Computed values

According to r2SCAN+rVV10, the reaction GeCl4(g) → GeCl3* + Cl* (dissociative adsorption) at two neighbouring top atoms (bare Si and bare Si) on otherwise H-covered Si(111) (1.15 nm² cell) (remark: not checked against measurements) has an energy of adsorption before reaction, with negative values for bound states of -0.39 eV and a reaction energy relative to the separated reactants of -3.25 eV.

At the r2SCAN+rVV10 level, the etch step (*O)SiF3 + HF(g) → *OH + SiF4(g) (HF breaking the last Si-O back bond; once the site has reacted with 2 HF) on SiO2(101) (α-cristobalite, 4.9 F/nm²) (cell area 1.63 nm²) (remark: not checked against measurements) shows an energy change on adsorption of the intact reactant (negative if bound) of -0.44 eV, a reaction energy from separated reactants to separated products of -0.08 eV, a reaction energy E_rxn (separated reactants to separated products, best of the sites sampled) of -0.18 eV, an E(adsorbed products) − E(separated reactants) of -0.50 eV and an energy required to desorb the volatile reaction product of 0.42 eV.